Computed values

1. rhombohedral Ca₃TeO₆ [R3]: r2SCAN meta-GGA effective mass of electrons 0.60 mₑ
2. tetragonal InNiTeO₆ [P4₂nm]: r²SCAN+U effective mass of electrons 3.10 mₑ
3. tetragonal TiPrLiO₄ [P4/nmm]: r2SCAN meta-GGA effective mass of electrons 0.92 mₑ
4. monoclinic MoRbCl₆ [Cm]: r²SCAN+U+rVV10 effective mass of electrons 2.90 mₑ
5. monoclinic Mo₂P₄O₁₅ [P2₁/c]: r²SCAN+U effective mass of electrons 49.00 mₑ
6. orthorhombic C₅H₅AgClN₃O₃ [P2₁2₁2]: r²SCAN+rVV10 effective mass of electrons 5.40 mₑ
7. tetragonal AgLi₂SbSe₄ [I-4]: r²SCAN+rVV10 effective mass of electrons 0.51 mₑ
8. rhombohedral Cs₈I₃Br₅ [R-3m]: r²SCAN+rVV10 effective mass of electrons 0.38 mₑ
9. C15H9Cl2NO3 [P-1]: r²SCAN+rVV10 effective mass of electrons 2.70 mₑ
10. CsRb2PuCl8 [P2/m]: r²SCAN+rVV10 effective mass of electrons 15.00 mₑ
11. monoclinic PaScTe₄ [P2/m]: r²SCAN+rVV10 effective mass of electrons 8.00 mₑ
12. monoclinic C₁₀H₁₈CoN₂O₈ [P2₁/c]: r²SCAN+rVV10 effective mass of electrons 8.60 mₑ
13. cubic PbAg₃Na₄F₁₂ [Im-3]: r2SCAN meta-GGA effective mass of electrons 39.00 mₑ
14. trigonal HfTlLiF₆ [P-31c]: r2SCAN meta-GGA effective mass of electrons 0.99 mₑ
15. monoclinic Sn₂TiSe₆ [C2/m]: r²SCAN+rVV10 effective mass of electrons 1.10 mₑ
16. monoclinic Pr₅C₂Br₉ [P2₁/c]: r²SCAN+rVV10 effective mass of electrons 3.90 mₑ
17. monoclinic LaKP₂Se₆ [P2₁/c]: r²SCAN+rVV10 effective mass of electrons 2.10 mₑ
18. tetragonal KO₃ [I4/mcm]: r2SCAN meta-GGA effective mass of electrons 36.00 mₑ
19. rhombohedral PmBN₂ [R-3c]: r2SCAN meta-GGA effective mass of electrons 0.68 mₑ
20. hexagonal YbKO₂ [P6₃/mmc]: r2SCAN meta-GGA effective mass of electrons 15.00 mₑ
21. orthorhombic Ho₂SiO₄S [Pbcm]: r2SCAN meta-GGA effective mass of electrons 0.59 mₑ
22. monoclinic Sn₂Zn₂K₃Cs [Pm]: r2SCAN meta-GGA effective mass of electrons 0.83 mₑ
23. trigonal V₅Rb₃O₁₄ [P31m]: r2SCAN meta-GGA effective mass of electrons 2.20 mₑ
24. rhombohedral NdSb₅O₁₂ [R-3m]: r2SCAN meta-GGA effective mass of electrons 1.40 mₑ